DFT results

Formula & Space group & Case & Functional & Remark & Result \\
\hline
CoCuAuNi2 & P4mm & (001) biaxial strain, ε = -1.6% & HISS & - & DOS within ~0.2 eV of EF 0.278 states/eV per atom; DOS spin polarization near EF -28.19 %; largest single-site spin moment (m_max) 2.308 μB \\
SrZn2Sn2 & P2_1/m & - & OFR2 & - & DOS within ~0.2 eV of EF 0.180 states/eV per atom \\
Fe4PtNi3 & C2/m & - & GGA-PBEsol & - & DOS within ~0.2 eV of EF 0.647 states/eV per atom; DOS spin polarization near EF -36.39 %; largest single-site spin moment (m_max) 2.641 μB \\
HfCr2N & Cmmm & - & GGA-PBEsol & - & DOS within ~0.2 eV of EF 0.986 states/eV per atom; average Fermi velocity 2.169 10⁵ m/s \\
Zr5In3 & Cmmm & - & HSE06 hybrid DFT & - & DOS within ~0.2 eV of EF 0.614 states/eV per atom \\
CoTi2Cu2 & P-3m1 & - & r2SCAN meta-GGA & - & DOS within ~0.2 eV of EF 0.904 states/eV per atom; DOS spin polarization near EF -2.56 %; largest single-site spin moment (m_max) 1.395 μB \\
MnNi5P & P4/mmm & - & TASK & - & DOS within ~0.2 eV of EF 0.489 states/eV per atom; DOS spin polarization near EF 5.04 %; largest single-site spin moment (m_max) 3.910 μB \\
Mg3Y4Ag & P4/mmm & - & SCAN & - & DOS within ~0.2 eV of EF 0.931 states/eV per atom \\
YHfPt2 & P4/mmm & - & HSE06 hybrid DFT & - & DOS within ~0.2 eV of EF 0.480 states/eV per atom; average Fermi velocity 6.392 10⁵ m/s \\
orthorhombic SrCuO2 & - & - & r2SCAN meta-GGA & - & DOS within ~0.2 eV of EF 0.361 states/eV per atom; DOS spin polarization near EF -68.53 %; largest single-site spin moment (m_max) 0.566 μB \\
RhTi4Al5 & P4/mmm & - & r2SCAN meta-GGA & - & DOS within ~0.2 eV of EF 0.751 states/eV per atom; Voigt–Reuss–Hill shear modulus 78.99 GPa; modulus of elasticity (Hill average) 197.3 GPa; second-order elastic constant C11 238.3 GPa; second-order elastic constant C12 58.77 GPa; second-order elastic constant C13 102.6 GPa \\
MoPd8 & I4/mmm & +1.5% biaxial strain in the (001) plane & r2SCAN meta-GGA & doubtful: the average over energy may be far from the value at the Fermi level itself, and can even change the other way & DOS within ~0.2 eV of EF 0.812 states/eV per atom \\